Calculated properties

α-cristobalite SiO2(101) surface with 4.9 single silanol groups per nm², band of the antisymmetric C-H stretch of CH2 bonded to C and O (3 modes per cell) at the reacting site after the step O-H* + Hf(OEt)4 → O-Hf(OEt)3* + EtOH, simulation cell of 1.6 nm²
functional: DFT-PBEsol
remark: not checked against measurements; the product may have lower forms; rough, from few k-points
sum of the two in-plane components of the infrared intensity per cell: 72 km/mol